Computed values

PBEsol gives Ba4In3Ga3Si2 (Imm2, orthorhombic) (remark: doubtful: the cell and its end members may not have kept one structure) an energy of mixing ΔE_mix (reference states: Ba2Ga3Si and Ba2In3Si, both in space group P-6m2) of 7.031 meV atom⁻¹. PBEsol gives MoCuAl4 (R-3m) a DOS near EF (about ±0.2 eV) of 0.480 states/eV per atom, a Hill-averaged shear modulus GH of 28.24 GPa, a VRH-averaged elastic modulus E of 78.00 GPa, an elastic stiffness constant C11 of 122.4 GPa, an elastic stiffness constant C12 of 92.79 GPa and an elastic stiffness constant C13 of 100.1 GPa. r²SCAN gives Ba2MnO2Cl2 (I4/mmm, tetragonal) (using the Sr2MnO2Cl2 cell parameters) a magnetization M of 0.71 μB/atom. HISS predicts that CaAg4P2 (Cmmm, orthorhombic) has a computed bandgap energy of 0.00 eV. PET-OMat-S (machine-learned potential) predicts that SnSTe (F-43m) has a lowest zone-center optical phonon frequency (negative if imaginary) of 49.24 cm⁻¹. r²SCAN gives Ca2HgF6 (Immm, orthorhombic) ((001) in-plane biaxial strain of +1.2%) a lowest zone-center optical phonon frequency (negative if imaginary) of 92.88 cm⁻¹, an average ε∞ of 2.518 and a directionally averaged long-wavelength refractive index of 1.587. SevenNet-l3i5 (machine-learned potential) predicts that MgLa2TlN (P4/mmm) has a volume of 23.9 A^3/atom. r²SCAN gives Ba2SiGeO6 (P21, monoclinic) (remark: doubtful: this method may have relaxed the cell to another structure than the given one) a lowest zone-center optical phonon frequency (negative if imaginary) of 47.63 cm⁻¹. r²SCAN gives δ-Pd2Al3 (P-3m1, trigonal) ((11-20) in-plane biaxial strain of +1%) a lowest zone-center optical phonon frequency (negative if imaginary) of 141.9 cm⁻¹. r2SCAN+SOC gives Cu5Ge (R32) a DOS near EF (about ±0.2 eV) of 0.274 states/eV per atom. r²SCAN predicts that Zn3Ag (Cmmm, orthorhombic) has a DOS near EF (about ±0.2 eV) of 0.239 states/eV per atom and a mean magnitude of the group velocity on the Fermi surface of 11.30 10⁵ m/s. HSE06 predicts that MgPt2Al (P4/mmm, tetragonal) (remark: doubtful: it includes the strain energy of another functional's geometry) has a formation energy from the elements of -1.10 eV/atom.